Simulation summary

[r²SCAN+rVV10] bare Ir(111), band of the symmetric C-H stretch of CH3 bonded to C (the lower in wavenumber of 2 such; one mode per cell) at the reacting site before the step ZnEt* → Zn* + Et* (earlier: ZnEt2 dissociates at its bond to Et), 1.0 nm² cell (remark: noisy force constants): Cartesian force constant between the bond's two atoms (along the bond) = 28.1 eV/Å²
[r²SCAN+rVV10] a-InGaZnO4 with 6.9 surface OH sites per nm², band of the In-O stretch of O bonded to Al, Ga and In (mixed with the bend of OH bonded to Al and In; one mode per cell) at the reacting site before the step O-H* + O-AlMe2* → (O)2AlMe* + CH4 (earlier: AlMe3 monomer binds at O-H and loses Me as CH4), simulation cell of 1.2 nm² (remark: one small patch, and a learned potential made the glass; noisy force constants): Cartesian force constant between the bond's two atoms (along the bond) = 7.2 eV/Å²
[r²SCAN+rVV10] α-cristobalite SiO2(101) with a single-silanol density of 4.9 nm⁻², band of the Si-O stretch of OH bonded to Si (mixed with the motion of the slab's own bonds; 2 modes per cell) at the reacting site after the step O-MoCl4* + SiH4 → O-MoHCl3* + SiH3Cl (earlier: MoCl5 binds at O-H and loses Cl as HCl), simulation cell of 1.6 nm² (remark: noisy force constants; the product may have lower forms): Cartesian force constant between the bond's two atoms (along the bond) = 27.5 eV/Å², share of the named motion in the band = 77 %